| compound | space group | case | theory | result |
|---|---|---|---|---|
| HfZr$_{4}$Ti$_{2}$N$_{7}$ | Cm | - | PBEsol | electronic density of states near the Fermi level (within about 0.4 eV) 0.357 states/eV per atom |
| WRu2IrO8 | Cmmm | neutral O vacancy (next to 1 Ir and 2 Ru), 24-atom cell | LAK | electronic density of states near the Fermi level (within about 0.4 eV) 0.469 states/eV per atom |
| Ti2TaNbAl12 | Pmmm | neutral Ti vacancy, 32-atom cell | r2SCAN | electronic density of states near the Fermi level (within about 0.4 eV) 0.307 states/eV per atom |
| SnSb$_{2}$S$_{2}$Te$_{2}$ | R$\bar{3}$m | $\mathrm{Ag_{Sn}}$, with 25% silver | r2SCAN | electronic density of states near the Fermi level (within about 0.4 eV) 0.311 states/eV per atom |
| Zr2CS MAX phase | P63/mmc | neutral S vacancy, 32-atom cell | AM05 | electronic density of states near the Fermi level (within about 0.4 eV) 0.251 states/eV per atom |
| CuRh$_{2}$N$_{2}$Cl$_{2}$ | R3m | $\mathrm{Cu_{Rh}}^{0}$ (site 2 of 2), 28 atoms per supercell | AM05 | electronic density of states near the Fermi level (within about 0.4 eV) 0.504 states/eV per atom |
| Mn$_{2}$FeCo$_{5}$ | I4/mmm | - | PBEsol | electronic density of states near the Fermi level (within about 0.4 eV) 0.984 states/eV per atom; spin polarization around the Fermi energy -17.49 %; largest atomic spin magnetic moment 2.778 μB; ΔE$_{mix}$ vs. P4/mmm MnFe$_{3}$ and P4/mmm MnCo$_{3}$ -36.49 meV/atom |
| millerite (nickel sulphide) | R3m | - | r2SCAN | electronic density of states near the Fermi level (within about 0.4 eV) 0.463 states/eV per atom |
| Cu3Al | P4/mmm | Sn substituting for Al, 1 in 8 | revPBE | electronic density of states near the Fermi level (within about 0.4 eV) 0.294 states/eV per atom |
| VMoB4 | Pmmm | neutral V-on-Mo antisite, 24-atom cell | r2SCAN | electronic density of states near the Fermi level (within about 0.4 eV) 0.404 states/eV per atom |
| ordered NbWS$_{1.5}$Se$_{2.5}$ | P3m1 | - | LDA | electronic density of states near the Fermi level (within about 0.4 eV) 0.372 states/eV per atom |
| CdSnTe$_{3}$ | R3m | $\mathrm{Te_{i}}^{0}$, 35 atoms per supercell | PBE | electronic density of states near the Fermi level (within about 0.4 eV) 0.513 states/eV per atom |
| Sr$_{2}$ZrRuO$_{6}$ | I4/m | $\mathrm{V_{O}}^{0}$ (4-fold site), 30 atoms per supercell | r2SCAN | electronic density of states near the Fermi level (within about 0.4 eV) 0.230 states/eV per atom; spin polarization around the Fermi energy -98.68 %; total magnetic moment per cell 6 μB; largest atomic spin magnetic moment 1.320 μB |
| Ge2Sn | P3m1 | neutral Ge vacancy (site 7 of 8), 36-atom cell | PBE | electronic density of states near the Fermi level (within about 0.4 eV) 0.236 states/eV per atom |
| ordered Hf$_{0.5}$Ti$_{0.5}$GeSi | F222 | $\mathrm{Sc_{Hf}}$, with 25% scandium | r2SCAN | electronic density of states near the Fermi level (within about 0.4 eV) 0.355 states/eV per atom |
| ordered HfS$_{0.5}$SeTe$_{0.5}$ | Pm | - | r2SCAN | electronic density of states near the Fermi level (within about 0.4 eV) 0.057 states/eV per atom |